Simulation summary

CsTi6SnBi3 in C2/m; r2SCAN+rVV10, with faces that a learned potential relaxed and DFT didn't; E_form of a 5 nm particle from MLFF-relaxed slabs not re-relaxed in DFT: -0.264 eV atom⁻¹
LaSi in Cmcm; r2SCAN, with faces that a learned potential relaxed and DFT didn't; E_form of a 5 nm particle from MLFF-relaxed slabs not re-relaxed in DFT: -0.582 eV atom⁻¹
Bi12NbO20 in I23; r2SCAN+rVV10, with faces that a learned potential relaxed and DFT didn't; E_form of a 5 nm particle from MLFF-relaxed slabs not re-relaxed in DFT: -1.419 eV atom⁻¹
CaFe4Ga2 in P42/mnm; r2SCAN, with faces that a learned potential relaxed and DFT didn't; E_form of a 5 nm particle from MLFF-relaxed slabs not re-relaxed in DFT: 0.127 eV atom⁻¹
NaRuO3 in R-3; r2SCAN, with faces that a learned potential relaxed and DFT didn't; E_form of a 5 nm particle from MLFF-relaxed slabs not re-relaxed in DFT: -1.351 eV atom⁻¹
AgNiO2 in Cm; r2SCAN, with faces that a learned potential relaxed and DFT didn't; E_form of a 5 nm particle from MLFF-relaxed slabs not re-relaxed in DFT: -0.638 eV atom⁻¹
Ba3IrO6 in P21/c; r2SCAN+rVV10, with faces that a learned potential relaxed and DFT didn't; E_form of a 5 nm particle from MLFF-relaxed slabs not re-relaxed in DFT: -2.202 eV atom⁻¹
Ca8Sn in I4/mmm, face: (0 0 1); r2SCAN, with faces that a learned potential relaxed and DFT didn't; E_form of a 5 nm particle from MLFF-relaxed slabs not re-relaxed in DFT: -0.020 eV atom⁻¹
MgSb6 in P-31m; r2SCAN+rVV10, with faces that a learned potential relaxed and DFT didn't; E_form of a 5 nm particle from MLFF-relaxed slabs not re-relaxed in DFT: 0.138 eV atom⁻¹
defect chalcopyrite CdIn2Te4 in I-4; r2SCAN+rVV10, with faces that a learned potential relaxed and DFT didn't; E_form of a 5 nm particle from MLFF-relaxed slabs not re-relaxed in DFT: -0.324 eV atom⁻¹
Hg2GaSn in I-42d, face: (0 0 1); r2SCAN+rVV10, with faces that a learned potential relaxed and DFT didn't; E_form of a 5 nm particle from MLFF-relaxed slabs not re-relaxed in DFT: 0.211 eV atom⁻¹
ordered Cd0.25Zn0.75Se in P-43m; r2SCAN+rVV10, with faces that a learned potential relaxed and DFT didn't; E_form of a 5 nm particle from MLFF-relaxed slabs not re-relaxed in DFT: -0.684 eV atom⁻¹